Simulation summary

Q: What does r²SCAN ΔSCF on r²SCAN+rVV10 geometries give for an Al atom (bonded to 3 Cl, and to F of the surface) of intact adsorbed AlCl3 on F-terminated α-cristobalite SiO$_{2}$(101) (4.9 F/nm²) (coverage 0.61 per nm²) (remark: not checked against measurements)?
A: The aluminum 2p3/2 core-electron binding energy shift (ΔCEBE) from Al bonded to 3 Cl in gaseous AlCl$_{3}$ is -1.08 eV, the Al 2p3/2 BE shift, initial-state part (reference: Al bonded to 3 Cl in gas-phase AlCl$_{3}$) is -0.45 eV and the electronic relaxation part of the aluminum 2p3/2 XPS shift, referenced to Al attached to 3 Cl in AlCl$_{3}$ vapour is -0.63 eV.

Q: What does PBEsol ΔSCF on r²SCAN+rVV10 geometries give for a surface Al atom (bonded to 5 O, and to N of the adsorbate; 1.9 Å below the adsorbate-free surface's top heavy atom) beside intact adsorbed BuNH2 on amorphous Al$_{2}$O$_{3}$ with 7.2 OH groups/nm² (coverage 0.90 per nm²) (remark: one small patch, and a learned potential made the glass; the surface is metastable, as it has a lower form)?
A: The ΔE$_{B}$(Al 2p3/2) relative to the substrate line is 0.55 eV.

Task: estimate the HSE06 ΔSCF on r²SCAN+rVV10 geometries result for a surface Al atom (bonded to 3 N, and to O of the adsorbate; level with the adsorbate-free surface's top heavy atom) beside intact adsorbed MoO2Cl2 on bare AlN(10-10) (coverage 1.08 per nm²) (remark: its lab check passed, but had no case like this; partly dissociated, with a bond stretched by over 18%; at best metastable, as a reacted form is lower).
Answer: ΔE$_{B}$(Al 2p3/2) relative to the substrate line 0.35 eV

Task: estimate the PBEsol ΔSCF on r²SCAN+rVV10 geometries result for a surface Al atom (bonded to 6 Ni and 4 Al, and to Zn of the adsorbate; level with the adsorbate-free surface's top heavy atom) beside reacted ZnMe2 (split into CH3Zn (on Al and Ni) and CH3 (on Al and Ni)) on bare NiAl(110) (coverage 1.08 per nm²) (remark: its lab check passed, but had no case like this; other products may be lower).
Answer: ΔE$_{B}$(Al 2p3/2) relative to the substrate line -0.06 eV